{"formula": "pyrite-type rhodium ditelluride", "case": "I dopant on a Te site (I_Te), 1 in 16", "xc": "SCAN", "N(E) within ~0.4 eV of E_F [states/eV per atom]": 0.594}
{"formula": "Ti3WCN", "sg": "Imm2", "case": "neutral C interstitial, 30-atom cell", "xc": "r²SCAN+SOC", "N(E) within ~0.4 eV of E_F [states/eV per atom]": 0.461}
{"formula": "NbSnS3Se", "sg": "P3m1", "xc": "DFT (LDA)", "N(E) within ~0.4 eV of E_F [states/eV per atom]": 0.385}
{"formula": "MgIn3", "sg": "Pm-3m", "xc": "DFT-PBE", "remark": "doubtful", "N(E) within ~0.4 eV of E_F [states/eV per atom]": 0.418}
{"formula": "FeCo2Pt", "sg": "C2/m", "case": "Ni dopant on a Co site (Ni_Co), 12.5% Ni", "xc": "DFT (LDA)", "N(E) within ~0.4 eV of E_F [states/eV per atom]": 1.166, "spin polarisation in the vicinity of the Fermi level [%]": -34.18, "total spin moment per cell [Bohr magnetons]": 23.07, "largest on-site spin moment [Bohr magnetons]": 2.411}
{"formula": "WMoAl10", "sg": "P312", "xc": "WC", "N(E) within ~0.4 eV of E_F [states/eV per atom]": 0.197}
{"formula": "Mo3B", "sg": "Cmcm", "case": "C dopant on a B site (C_B), 1 in 6", "xc": "optB88-vdW", "N(E) within ~0.4 eV of E_F [states/eV per atom]": 0.671}
{"formula": "purple plague (AuAl2)", "sg": "Fm-3m", "case": "neutral vacant Al site (Va_Al), 24-atom cell", "xc": "DFT-r2SCAN", "N(E) within ~0.4 eV of E_F [states/eV per atom]": 0.334}
{"formula": "Ti2CN", "sg": "Pmmn", "xc": "DFT (LDA)", "N(E) within ~0.4 eV of E_F [states/eV per atom]": 0.294}
{"formula": "W2B", "sg": "I4/mcm", "xc": "DFT-r2SCAN", "N(E) within ~0.4 eV of E_F [states/eV per atom]": 0.505}
{"formula": "Cu", "sg": "Fm-3m", "xc": "DFT-PBE", "N(E) within ~0.4 eV of E_F [states/eV per atom]": 0.327, "orientationally averaged unscreened plasma frequency [eV]": 8.881, "directionally averaged resistivity–mean free path product [10⁻¹⁶ Ω m²]": 6.754, "experiment": "plasma energy 9.3 eV (optical constants)"}
{"formula": "LaB5C", "sg": "P4mm", "case": "neutral vacant La site (Va_La), 56-atom cell", "xc": "DFT-PBEsol", "N(E) within ~0.4 eV of E_F [states/eV per atom]": 0.192}
{"formula": "CoCu", "sg": "P-6m2", "xc": "DFT (LDA)", "N(E) within ~0.4 eV of E_F [states/eV per atom]": 1.108, "spin polarisation in the vicinity of the Fermi level [%]": -58.29, "largest on-site spin moment [Bohr magnetons]": 1.362}
{"formula": "TaWSi4", "sg": "C2/m", "xc": "DFT-PBE", "N(E) within ~0.4 eV of E_F [states/eV per atom]": 0.240}
{"formula": "SnGeSi", "sg": "P3m1", "case": "Ga substituting for Sn (next to 3 Ge and 1 Si), 25% Ga", "xc": "DFT-PBEsol", "N(E) within ~0.4 eV of E_F [states/eV per atom]": 0.184}
{"formula": "MoW3Ge4Si4", "sg": "I4mm", "xc": "WC", "N(E) within ~0.4 eV of E_F [states/eV per atom]": 0.188}
{"formula": "TaTi3Si4", "sg": "Pmmm", "case": "neutral vacant Ta site (Va_Ta), 32-atom cell", "xc": "DFT-PBE", "N(E) within ~0.4 eV of E_F [states/eV per atom]": 0.639}
{"formula": "IrO2", "sg": "P42/mnm", "case": "neutral O interstitial, 24-atom cell", "xc": "r²SCAN+rVV10", "N(E) within ~0.4 eV of E_F [states/eV per atom]": 0.468}
{"formula": "IrPtO4", "sg": "P-421m", "xc": "DFT (LDA)", "N(E) within ~0.4 eV of E_F [states/eV per atom]": 0.572}
{"formula": "HfZr2TiSi4", "sg": "Pm", "xc": "DFT-PBEsol", "N(E) within ~0.4 eV of E_F [states/eV per atom]": 0.332}
{"formula": "Cd3S2Te", "sg": "C2/m", "xc": "LAK", "N(E) within ~0.4 eV of E_F [states/eV per atom]": 0.077}
{"formula": "TiPt7Si8", "sg": "Pm", "xc": "SCAN", "N(E) within ~0.4 eV of E_F [states/eV per atom]": 0.347}
{"formula": "Li2In5Ag", "sg": "I4/mmm", "xc": "DFT-r2SCAN", "N(E) within ~0.4 eV of E_F [states/eV per atom]": 0.329, "energy of mixing ΔE_mix (reference states: LiAg3 and LiIn3, both in space group Pm-3m) [meV/atom]": -1.279}
{"formula": "tetragonal tungsten disilicide", "case": "vanadium dopant on a W site, 11.1% V", "xc": "PW91", "N(E) within ~0.4 eV of E_F [states/eV per atom]": 0.185}